First-principles data

With RPBE, we obtain for W impurity at the coincidence interface of (110)-oriented Mo and (0001)-oriented Ti (Γ = 1/1.05 atoms/nm², 15:14 interface supercell, twisted by 0.4°, Ti lattice strained 1.4% and -0.6%) (remark: the same calculation in r2SCAN missed its lab check; an idealized interface, with no sites tried inside the Ti; the partner has distorted; a lower, rearranged form isn't counted; the host has moments that may be an artifact) a solute-induced change in the work of separation per solute atom in the Rice-Wang model, solute on the Ti side after fracture (negative = embrittling) of 2.50 eV.